First-principles data

orthorhombic MgCaZn3Te5 in No. 44 was studied in PBEsol, where its calculated minimum direct energy gap equals 1.390 eV.
Within HISS, hexagonal Te2Se in No. 186 (at 1.5 GPa) is found to have a calculated minimum direct energy gap of 0.851 eV.